First-principles data

| Crystal | Space group | System | Functional | Remark | Result |
|---|---|---|---|---|---|
| Ru(CH3C(CH)C(CH2)CH3) adsorbed on Ru/Si-terminated CsCl-type RuSi(110) precovered with 14.4 Si per nm² | - | cell cross-section 0.97 nm^2 | rev-vdW-DF2 | the surface itself rearranges; an adsorbed state may be short-lived | adsorbate net charge from Bader charge analysis -1.31 e; ΔΦ_ads -0.52 eV; highest adsorbate normal-mode frequency (harmonic approximation) 3089 1/cm |
| wurtzite gallium nitride | P63mc | niobium substituting for gallium (Nb_Ga), q = +1, S = 1/2, n_def = 1 × 10²⁰ cm⁻³, no scattering by free electrons or holes | r2SCAN + T-matrix and Boltzmann transport | this method missed its lab check on dopants that give free carriers; the defect's scattering is probably a little low; leaves out scattering by the defect's spin or reorientation | defect contribution to the mean phonon scattering rate at 1 THz 0.42 ns⁻¹; defect contribution to the mean phonon scattering rate at 1.5 THz 3.3 ns⁻¹; defect contribution to the mean phonon scattering rate at 2 THz 33 ns⁻¹; defect contribution to the mean phonon scattering rate at 3 THz 110 ns⁻¹; defect contribution to the mean phonon scattering rate at 4 THz 53 ns⁻¹; defect contribution to the mean phonon scattering rate at 6 THz 35 ns⁻¹ |
| reaction Sc(MeCp)3* → Sc(cyclo[C(CH2)CHCHCHCH])(MeCp)2* + H* on Al/Sc-terminated Al3Sc(111) precovered with 6.9 H per nm² | - | cell cross-section 2.03 nm^2 | r2SCAN+rVV10//rev-vdW-DF2 | the same calculation in rev-vdW-DF2 missed its lab check on clean surfaces' barriers; the barrier may be too high, as the path starts above the reactants' lowest state; the search may have missed a lower arrangement of the layer | difference in gas-referenced transition-state energy between the covered and clean surfaces (covered − clean) 0.62 eV |
| amorphous gallium zinc oxide with an atomic Ga:Zn ratio of 1:1 | - | Zn atom (bonded to 4 O; 3.76 Å from the defect) at an O vacancy (charge 0; the missing O was bonded to 1 Ga and 2 Zn; nearest metals Ga at 1.5 Å, Zn at 1.6 Å, Zn at 1.8 Å, Zn at 2.9 Å and Zn at 3.8 Å) | HSE06 on r2SCAN geometries | such values missed their lab check; a learned potential made the glass; the sign means little, as η is near 1 | C_Q (e²qQ/h) of ⁶⁷Zn -10.8 MHz |
| gaseous N2F4 | - | name: tetrafluorohydrazine | binary-encounter-Bethe (BEB) theory on G0W0 levels//ωB97X-D3(BJ) | not checked against measurements | total electron-impact ionization cross section Q_ion(200 eV) 7.28 Å²; total electron-impact ionization cross section Q_ion(500 eV) 4.88 Å²; total electron-impact ionization cross section Q_ion(1000 eV) 3.13 Å² |
| Ru(dmpd)2 adsorbed on Ru(10-15) precovered with 5.9 CO per nm² | - | 1.69 nm² cell, dmpd: 2,4-dimethylpentadienyl | rev-vdW-DF2 | - | d_min(Ru_ads-Ru_surf) 2.71 Å; nearest-neighbour C_ads–Ru_surf distance 2.15 Å; nearest-neighbour H_ads–Ru_surf distance 1.91 Å; maximum Ru-C bond length within the adsorbate 2.28 Å; longest C–C bond in the adsorbed species 1.52 Å; intramolecular C–H bond length of the adsorbed species 1.21 Å |
| the reaction SiH2Cl2* → SiHCl2* + H* on Ni/Si-terminated NiSi(111) precovered with 2.6 PF3 per nm² | - | 1.16 nm² cell | optB88-vdW//rev-vdW-DF2 | not checked against measurements | reaction energy with each species adsorbed separately -1.28 eV |
| amorphous In-Zn oxide (In:Zn = 1:5) | - | O atom (bonded to 1 In and 3 Zn; 2.59 Å from the defect) at interstitial H (charge -1; as H on metal; nearest metals Zn at 1.7 Å, Zn at 1.7 Å, Zn at 2.6 Å, In at 2.6 Å and In at 3.3 Å) | HSE06 on r2SCAN geometries | such values missed their lab check; a learned potential made the glass; usually not the lowest form at this charge | ¹⁷O QCC (C_Q) -2.93 MHz |
| amorphous In-Zn oxide (In:Zn = 1:3) | - | O atom (bonded to 4 Zn; 3.94 Å from the defect) at an O vacancy (charge 0; the missing O was bonded to 3 In and 1 Zn; nearest metals In at 1.8 Å, In at 2.0 Å, Zn at 2.5 Å, In at 2.7 Å and In at 3.5 Å) | HSE06 on r2SCAN geometries | such values missed their lab check; a learned potential made the glass; it may ionize in a larger cell | ¹⁷O QCC (C_Q) 2.39 MHz |
| the reaction MoO2Cl2* → MoOCl2* + O* on Mo(321) precovered with 16.2 B per nm² | - | 1.11 nm² cell | harmonic transition-state theory on rev-vdW-DF2 | this method missed its lab check on clean surfaces' barriers; the search may have missed a lower arrangement of the layer; may be too fast, as any rise to the separated fragments isn't counted | log10 of the reactive uptake coefficient per gas-surface collision at T = 300 °C 0.0 |
| monoclinic zirconia | - | nitrogen substituting for oxygen (N_O), 3-coordinate O site, mean O–Zr bond length 2.09 Å, spin-only moments 1 μB (charge +4) and 0 μB (charge +3), charge +3 in a higher-lying local minimum | DD-r2SCAN | it has rearranged away from the named sites; one charge is never the lowest (negative U); such values missed their lab check | lattice relaxation energy in charge state +4, starting from the relaxed structure of charge state +3 1.80 eV; Huang–Rhys factor on the q = +4 potential energy surface, starting from the q = +3 structure 45; effective harmonic phonon energy of the q = +4 potential energy curve in the +4/+3 configuration coordinate diagram 37 meV; lattice relaxation energy in charge state +3, starting from the relaxed structure of charge state +4 1.81 eV; Huang–Rhys factor on the q = +3 potential energy surface, starting from the q = +4 structure 32; effective harmonic phonon energy of the q = +3 potential energy curve in the +4/+3 configuration coordinate diagram 54 meV |
| bare Cu(111) | - | band of the bend of CH bonded to two C and Ru (mixed with the C-C stretch of CH bonded to two C and Ru; the highest in wavenumber of 6 such; 2 modes per cell) at the reacting site after the step RuCp2 → Ru(C5H5)* + C5H5*, 0.9 nm² cell | r2SCAN+rVV10 | the product may have lower forms | portion of the band attributable to the stated motion 54 % |
| gaseous LaCl2(NEt2) | - | name: dichloro(diethylamido)lanthanum | binary-encounter-Bethe (BEB) theory on G0W0 levels//ωB97X-D3(BJ) | not checked against measurements | peak electron-impact TICS 27.1 Å²; electron energy at the peak of the ionisation cross section 70 eV |
| CdSe | P63mc | wurtzite structure, in tension along [0001], other stresses relaxed | DFT (r2SCAN) | - | d_min(Cd–Se) at peak stress (neighbor pairs of the unstrained lattice) 2.68 Å; longest Cd-Se distance at maximum stress among pairs that are neighbours in the undeformed lattice 2.98 Å |
| the reaction Co(iPr-amd)2* → Co(CH3CH(CH3)NC(CH2)NCH(CH3)CH3)(iPr-amd)* + H* on Si-terminated CoSi2(111) precovered with 6.1 H per nm² | - | 1.49 nm² cell, iPr-amd: N,N'-diisopropylacetamidinate | harmonic transition-state theory on r2SCAN+rVV10//rev-vdW-DF2 | the same calculation in rev-vdW-DF2 missed its lab check on clean surfaces' barriers; any barrier to entering the layer is left out; may be too fast, as any rise to the separated fragments isn't counted; may be bound too weakly, as this method favours another spin | log10 of the reactive uptake coefficient at 300 °C, excluding site blocking by the layer -0.2 |
| gaseous Ru(SiClF2)Cl(CO)3 | - | - | ωB97X-D3(BJ) | - | magnitude of the dipole moment 3.02 D |
| OH-terminated α-cristobalite SiO2(101) with 4.9 single Si-OH groups per nm² | - | band of the O-H stretch of hydrogen-bonded OH bonded to Si (the higher in wavenumber of 2 such; one mode per cell) at the reacting site before the step Ta-O-H* + HfCl4 → Ta-O-HfCl3* + HCl (earlier: TaCl5 binds at O-H and loses Cl as HCl, then H2O replaces the grafted group's Cl with OH, releasing HCl (four times)), supercell cross-section 1.6 nm² | r2SCAN+rVV10 | such values missed their lab check in r2SCAN+rVV10; rough for a hydrogen-bonded group | ν_anh (Morse estimate) 3410 1/cm |
| P21/c Hf0.5Zr0.5O2 with 12.5% of the cations replaced by Eu, charge-balanced by O vacancies at 3.12% site concentration | - | fully relaxed Hf14Zr14Eu4O62 supercell, one special quasi-random structure | r2SCAN+rVV10 | not checked against measurements | bulk modulus K (VRH) 181 GPa; Hill average of the shear modulus, μ_H 87 GPa |
| amorphous 2:1:3 indium-gallium-zinc oxide | - | O atom (bonded to 1 In, 1 Ga and 3 Zn at 1.88 to 2.38 Å), pristine, quenched model 7 | r2SCAN with semicore states | such values missed their lab check; a learned potential made the glass | ¹⁷O QCC (C_Q) -1.08 MHz |
| AlH(CH3)2* → AlH(CH3)* + CH3* over CoAl(110) terminated by Al and Co, CH3 precoverage 6.6 nm⁻² | - | cell cross-section 0.91 nm^2 | harmonic transition-state theory on RPBE//rev-vdW-DF2 | the saddle has no imaginary mode on a rigid slab; the layer rearranges into a higher form than its reference, and a lower one may exist | log10 of the reactive uptake coefficient at 300 °C, excluding site blocking by the layer -13.5 |
| intermediate in the gas-phase ligand-exchange reaction TaHI4 + BH3 → TaH2I3 + BH2I | - | 2S+1 = 1, both reactant-side and product-side bonds present | ωB97X-D3(BJ) | - | r_B–I (bond formed during the reaction) 2.24 Å; B-I Mayer bond order (bond formed by the reaction) 0.87 |
| bare Ir(111) surface | - | band of the rock of CH2 bonded to two C (mixed with the rock of CH3 bonded to C; the higher in wavenumber of 2 such; one mode per cell) at the reacting site after the step Ru(EtCp)2 → C14H17Ru* + H* (Ru(EtCp)2 dissociates at a C-H bond of an ethyl's CH3), supercell cross-section 1.0 nm² | r2SCAN+rVV10 | such values missed their lab check in r2SCAN+rVV10; the product may have lower forms | harmonic vibrational frequency 789 1/cm; ν̃_harm with H replaced by ²H 588 1/cm |
| pristine W(110) | - | ordered monolayer of the phosphonic acid C7H9O3P (R-PO(OH)2 → RPO3H* + ½ H2, R = benzyl) | r2SCAN+rVV10 on rev-vdW-DF2 geometries | not checked against measurements; a small difference, which magnifies errors | reaction energy ΔE_r per molecule inserted into the monolayer (from 3.54 to 4.04 molecules/nm², negative if downhill) -3.5 eV; reaction energy ΔE_r per molecule inserted into the monolayer (from 4.04 to 4.72 molecules/nm², negative if downhill) -2.6 eV |
| β-Si3N4(10-10) with surface group densities of 4.5 nm⁻² for NH2 and 4.5 nm⁻² for NH | - | etch step (*N)3Si(NH2) + HF(g) + HF(g) → (*N)3SiF + HF(g) + NH3(g) (HF replacing NH2, with a second HF as the proton's relay), supercell cross-section 1.32 nm² | rev-vdW-DF2//r2SCAN+rVV10 | r2SCAN+rVV10 missed its lab check on barriers; a higher saddle may lie on the way; the saddle covers only a later part of the step; the saddle covers only part of the step | E(TS) − E(adsorbed reactants) 1.03 eV; transition-state energy relative to the separated reactants -0.89 eV; E(TS) − E(adsorbed products) 0.91 eV |